First-principles data

| compound | theory | nearest surface Ti distance from adsorbate Al [Å] | shortest bond between an Al atom of the adsorbate and an Al atom of the surface [Å] | nearest surface Al distance from adsorbate N [Å] | nearest surface Al distance from adsorbate F [Å] | d_max(Al-N) within the adsorbate [Å] | intra-adsorbate C–N bond length [Å] |
|---|---|---|---|---|---|---|---|
| Al(N(CH3)2)2F* on Al-terminated Al3Ti(110) | rev-vdW-DF2 | 2.70 | 2.71 | 2.10 | 1.92 | 1.97 | 1.48 |